## Ca3BiI3 in Pm-3m
r2SCAN+rVV10 shifted to the HSE06 gap results
direct optical absorption coefficient α at λ = 589 nm: 4.1 per μm
limiting efficiency of a 0.5-micrometre-thick solar cell based on the direct absorption spectrum: 22.6 %

## zinc-blende BP in F-43m
r2SCAN shifted to the HSE06 gap results
direct optical absorption coefficient α at λ = 589 nm: 0.00 per μm
limiting efficiency of a 0.5-micrometre-thick solar cell based on the direct absorption spectrum: 0.0 %

## half-Heusler BiCoZr
r2SCAN shifted to the HSE06 gap results
direct optical absorption coefficient α at λ = 589 nm: 0.00 per μm
limiting efficiency of a 0.5-micrometre-thick solar cell based on the direct absorption spectrum: 8.4 %

## full-Heusler Fe2NbAl in Fm-3m
r2SCAN shifted to the HSE06 gap results
direct optical absorption coefficient α at λ = 589 nm: 34 per μm
limiting efficiency of a 0.5-micrometre-thick solar cell based on the direct absorption spectrum: 31.6 %

## Li6CrO5Br in I-4m2
r2SCAN+U shifted to the HSE06 gap results
direct optical absorption coefficient α at λ = 589 nm: 0.00 per μm
limiting efficiency of a 0.5-micrometre-thick solar cell based on the direct absorption spectrum: 6.3 %

## HgCd3Te4 in P-43m
r2SCAN+rVV10 shifted to the HSE06 gap results
direct optical absorption coefficient α at λ = 589 nm: 7.1 per μm
limiting efficiency of a 0.5-micrometre-thick solar cell based on the direct absorption spectrum: 31.5 %

## PtScLiSi in F-43m
r2SCAN shifted to the HSE06 gap results
direct optical absorption coefficient α at λ = 589 nm: 19 per μm
limiting efficiency of a 0.5-micrometre-thick solar cell based on the direct absorption spectrum: 16.3 %

## SnY2Se4 in Fd-3m
r2SCAN+rVV10 shifted to the HSE06 gap results
direct optical absorption coefficient α at λ = 589 nm: 28 per μm
limiting efficiency of a 0.5-micrometre-thick solar cell based on the direct absorption spectrum: 28.0 %

## IrTaGe in F-43m
r2SCAN shifted to the HSE06 gap results
direct optical absorption coefficient α at λ = 589 nm: 0.00 per μm
limiting efficiency of a 0.5-micrometre-thick solar cell based on the direct absorption spectrum: 7.5 %

## Ni5Lu3O12 in Ia-3d
r2SCAN+U shifted to the HSE06 gap results
direct optical absorption coefficient α at λ = 589 nm: 12 per μm
limiting efficiency of a 0.5-micrometre-thick solar cell based on the direct absorption spectrum: 23.4 %

## MoSAt in F-43m
r2SCAN shifted to the HSE06 gap with spin–orbit coupling results
direct optical absorption coefficient α at λ = 589 nm: 16 per μm
limiting efficiency of a 0.5-micrometre-thick solar cell based on the direct absorption spectrum: 11.5 %

## pyrochlore Rh2Pb2O7
r2SCAN shifted to the HSE06 gap results
direct optical absorption coefficient α at λ = 589 nm: 110 per μm
limiting efficiency of a 0.5-micrometre-thick solar cell based on the direct absorption spectrum: 25.0 %

## Rb2HgPo in Fm-3m
r2SCAN shifted to the HSE06 gap with spin–orbit coupling results
direct optical absorption coefficient α at λ = 589 nm: 46 per μm
limiting efficiency of a 0.5-micrometre-thick solar cell based on the direct absorption spectrum: 29.5 %

## GaCoVLi in F-43m
r2SCAN shifted to the HSE06 gap results
direct optical absorption coefficient α at λ = 589 nm: 120 per μm
limiting efficiency of a 0.5-micrometre-thick solar cell based on the direct absorption spectrum: 32.8 %

## AmFeSrKO6 in F-43m
r2SCAN+U shifted to the HSE06 gap results
direct optical absorption coefficient α at λ = 589 nm: 1.8 per μm
limiting efficiency of a 0.5-micrometre-thick solar cell based on the direct absorption spectrum: 21.4 %

## HfAg3CsS4 in P-43m
r2SCAN+rVV10 shifted to the HSE06 gap results
direct optical absorption coefficient α at λ = 589 nm: 0.00 per μm
limiting efficiency of a 0.5-micrometre-thick solar cell based on the direct absorption spectrum: 1.8 %